formula; symmetry; case; functional; remark; result
individual Ni atom on a free-standing 1H-MoSe2 monolayer in which O occupies one Se site of the upper Se plane; -; adsorbed from below; r²SCAN+rVV10; this method missed its lab check; height above the sheet's mid-plane -2.59 Å
O vacancy near the interface in HfO2/SiO2/Si(110); -; 1.9 Å into the amorphous SiO2 from interface 1, the upper (110) face of Si against SiO2, total charge 0, reaction: Si-Si + H2 → Si-H + H-Si; HISS; "one path at one site in one model; not checked against measurements"; "forward barrier 1.88 eV; reverse barrier 2.43 eV; reaction energy (final less initial state) -0.54 eV"
Si4O5N2/Si(001); -; Si dangling bond (backed by three Si, a centre of the Pb family) near the interface, 0.9 Å into the Si from interface 1, total charge 0, reaction: Si-H + H′2 → Si-H′ + HH′; r²SCAN+rVV10 + transition-state theory with a kT/h prefactor; "one path at one site in one model; the same calculation in HSE06 missed its lab check"; "log10 of the zero-point-corrected forward rate per second (at 125 °C) -11.3; log10 of the zero-point-corrected forward rate per second (at 400 °C) -1.2; log10 of the zero-point-corrected reverse rate per second (at 125 °C) -10.1; log10 of the zero-point-corrected reverse rate per second (at 400 °C) -0.5"
bare β-Si3N4(10-10); -; "C atom (in CH3Al; bonded to 3 H and Al) of reacted AlMe2Cl (split into CH3Al (on N), CH3 (on Si) and Cl (on Si)), coverage 0.76 per nm²"; PBEsol ΔSCF on r²SCAN+rVV10 geometries; "its lab check passed, but had no case like this; other products may be lower"; core-level C 1s binding energy (from the vacuum level of the adsorbate-free surface, calibrated to one measured line) 289.67 eV
3C-silicon carbide; F-43m, no. 216; vacancy-N pair (v_Si–N_C), 3C polytype, charge 0, spin 3/2, about C3v symmetry, nucleus: Si with 4 C at 1.88 to 1.89 Å, 4.6 Å from the atom with the most spin, mean of 3 alike; PBEsol on HSE06 geometries; "a state with opposed spins is lower; not HSE06's ground state"; net spin on the atom (in its Voronoi cell) 0.008 electrons
RuCl4 adsorbed on the Ru(0001) surface; -; -; detailed balance with unit sticking on optB88-vdW//rev-vdW-DF2; the same calculation in rev-vdW-DF2 missed its lab check on binding energies; "log10 of the desorption rate constant in s⁻¹ (200 °C) -45.3; log10 of the desorption rate constant in s⁻¹ (300 °C) -34.3; log10 of the desorption rate constant in s⁻¹ (400 °C) -26.5"
K adatom on free-standing single-layer 1H-MoS2 with a 21.8° tilt boundary of 5- and 7-fold rings containing Mo-Mo bonds; -; -; HSE06+rVV10 on r²SCAN+rVV10 geometries; not checked against measurements; barrier to pass through the sheet from where it lands 7.46 eV
the gas-phase ion-pair formation e⁻ + BHBr2 → BBr2⁺ + H⁻ + e⁻; -; -; PBE0-D3(BJ)//ωB97X-D3(BJ); not checked against measurements; thermochemical threshold energy at 0 K 10.85 eV
heavily doped Ge (Fd-3m) with Al substituting for 1.85% of the host atoms (8.1×10²⁰ cm⁻³); -; periodic charge-neutral doping, pristine r2SCAN lattice constants, SOC not included, using the L-valley conduction band edge; LAK on r²SCAN geometries; the same calculation in HSE06 missed its lab check; calculated change in the band gap on doping (between the host-like band edges) -0.021 eV
amorphous In-Ga-Zn-O (In:Ga:Zn = 5:1:3); -; O atom (neighbours Zn at 1.97 Å (which has 4 O), In at 2.11 Å (5 O), In at 2.16 Å (6 O), In at 2.52 Å (6 O)), defect-free quenched configuration #1, spectral broadening 1 eV, measured ZnO peak used as the energy calibration standard; r²SCAN with half a core hole; "such values missed their lab check; a learned potential made the glass"; "onset of the O K-edge absorption (where the cross-section reaches 0.25 Mb) 531.43 eV; centroid of the O K-edge absorption (over 528 to 548 eV) 538.36 eV; peak energy of the O K-edge absorption (1st of 4 peaks) 533.1 eV; peak energy of the O K-edge absorption (2nd of 4 peaks) 535.9 eV; peak energy of the O K-edge absorption (3rd of 4 peaks) 540.0 eV; peak energy of the O K-edge absorption (4th of 4 peaks) 545.5 eV"
hydroxylated (101) surface of α-cristobalite SiO2, 4.9 OH nm⁻², all single silanols; -; "reaction O-Hf(NEtMe)3* + NH2 → O-Hf(NEtMe)2(NMeCHMe)* + NH3 (hydrogen abstraction by a radical; following O-H* + Hf(NEtMe)4 → O-Hf(NEtMe)3* + HNEtMe; the grafted Hf is bonded to one O and one OH of the surface), lateral cell area of 1.63 nm²"; HSE06-D3(BJ)//r²SCAN+rVV10; "not checked against measurements; no saddle was found"; overall barrier (largest rise from any state to a later one, desorption included) 0.14 eV
bare Mo(110); -; "reaction Hf(NMe2)4 → Hf(NMe2)3* + NMe2* (Hf(NMe2)4 = tetrakis(dimethylamido)hafnium) at a full inhibitor layer of acetylacetone (enol) (bound by Hacac → C5H7O2* + ½ H2; 3.3 per nm²), less one molecule per cell,, 1.54 nm² cell, gas at 10 Pa"; transition-state theory on rev-vdW-DF2//r²SCAN+rVV10; "not checked against measurements; an unconfirmed saddle; the product can fall back, so it assumes a further step that takes 1 s; with estimated vibrations"; "log10 of the net rate per site in s⁻¹, ignoring competing reactions (150 °C) -14.7; log10 of the net rate per site in s⁻¹, ignoring competing reactions (250 °C) -13.2; log10 of the net rate per site in s⁻¹, ignoring competing reactions (350 °C) -13.6"
gaseous GeOCl2; -; name: dichlorooxogermanium; ωB97X-D3(BJ); -; zero-point energy 0.156 eV
amorphous Si2N2O surface terminated with 1.7 NH2, 3.4 OH and 3.4 NH groups per nm²; -; reaction Mo(CO)6 → Mo(CO)5* + CO, slab cell with a surface area of 1.18 nm²; ωB97M-V//r²SCAN+rVV10; "not checked against measurements; its edge-sharing tetrahedra may be unusually reactive; one patch of a glass that a learned potential made; the slab has a lower form"; "reaction energy (from the separated reactants to the adsorbed products) -0.01 eV; reaction energy (from the separated reactants to the separated products) 0.16 eV; desorption energy of the gaseous product 0.17 eV"
gas-phase dissociation SiPhCl2⁺ → SiCl2⁺ + Ph; -; -; ωB97M-V//ωB97X-D3(BJ); not checked against measurements; dissociation energy at 0 K 5.27 eV
gas-phase reaction AlH(CH3)2 + CH3OH → Al(CH3O)(CH3)2 + H2; -; -; transition-state theory with Eckart tunneling on CCSD(T)//ωB97X-D3(BJ); "the same calculation in ωB97M-V missed its lab check on rates; overstated, as the saddle lies below the reactants"; "log10 of the rate constant in cm³ molecule⁻¹ s⁻¹ (100 °C, high-pressure limit) -10.4; log10 of the rate constant in cm³ molecule⁻¹ s⁻¹ (200 °C, high-pressure limit) -11.2; log10 of the rate constant in cm³ molecule⁻¹ s⁻¹ (300 °C, high-pressure limit) -11.6; log10 of the rate constant in cm³ molecule⁻¹ s⁻¹ (400 °C, high-pressure limit) -11.9"
clean Co(0001); -; C atom (bonded to H, O and C, and to Co of the surface) of intact adsorbed MeCHO, adsorption density 1.19 nm⁻²; r²SCAN ΔSCF on r²SCAN+rVV10 geometries; -; core-level C 1s binding energy (from the Fermi level, calibrated to one measured line) 284.70 eV
amorphous InGaZnO4 of low density (4.75 g/cm³); -; "O atom (neighbours Ga at 1.87 Å (which has 4 O), In at 2.15 Å (5 O), In at 2.26 Å (5 O), In at 2.27 Å (5 O); 2.49 Å from the defect) at interstitial H (charge -1; as H on metal; nearest metals In at 1.9 Å, In at 2.1 Å, In at 2.8 Å, In at 2.8 Å and Zn at 2.9 Å)"; HSE06 on r²SCAN geometries; "such values missed their lab check; a learned potential made the glass; the structure isn't a minimum in HSE06; usually not the lowest form at this charge"; "quadrupole coupling C_Q of ¹⁷O 1.91 MHz; field-gradient asymmetry η 0.71"
interface model of monoclinic HfO2(001) on a-SiO2; -; "Si atom (bonded to 1 H at 1.44 Å and 3 O at 1.60 to 1.65 Å; bonded to the added H; 3.1 Å into the amorphous SiO2 from the interface) at interstitial H (charge -1; 2.3 Å into the amorphous SiO2 from the interface) in a stack"; HSE06; "one small model of the interface; includes a wider rearrangement of the stack; atoms move off their sites"; intrinsic-atomic-orbital (IAO) charge of Si (ground state) 1.55 e
1,3-CHD_ads → cyclo[CH2CHCHCHCHCH]_ads + H_ads on the (111) facet of Rh; -; chd: 1,3-cyclohexadiene; rev-vdW-DF2; the saddle is mainly another motion than the bond's breaking; "C-H distance in the transition state (breaking bond) 1.14 Å; magnitude of the transition state's imaginary frequency (rigid slab) 181 cm-1; net Bader charge on the adsorbate in the transition state -0.09 e; zero-point correction to the forward barrier -0.03 eV"
Ge(100)-(2×1) with H-Ge-Ge-H surface dimers; -; reaction Ge-H* + MoO2Cl2 → Ge-MoO2Cl* + HCl (ligand exchange on a hydrogen-ended surface), lateral cell area of 1.28 nm²; transition-state theory on HSE06-D3(BJ)//r²SCAN+rVV10 with a ωB97M-V cluster correction; not checked against measurements; "log10 of the rate constant of crossing the barrier in s⁻¹ (from the adsorbed state, 300 °C) 1.9; log10 of the rate constant of crossing the barrier in s⁻¹ (from the adsorbed state, 400 °C) 3.6"
wurtzite AlN with 8.33% In on the cation sublattice, the In atoms filling neighboring basal planes in turn; -; Al44In4N48 periodic cell, no epitaxial constraint, relaxed lattice, free of domain walls; r²SCAN+rVV10; -; "clamped-ion piezoelectric constant e33 -0.48 C/m²; internal-strain part of the piezoelectric constant e33 1.89 C/m²; clamped-ion elastic constant C33 464 GPa"
the gas-phase dissociative electron attachment e⁻ + MoCl5(NH2) → MoCl5 + NH2⁻; -; -; B2GP-PLYP-D3(BJ)//ωB97X-D3(BJ); not checked against measurements; thermochemical threshold energy at 0 K 1.09 eV
dissociative electron capture by HfCl(OH) in the gas phase giving HfCl + OH⁻; -; -; r²SCAN-D4//ωB97X-D3(BJ); "not checked against measurements; the spin-orbit correction may lower a closed shell slightly too much"; thermochemical threshold energy at 0 K 4.17 eV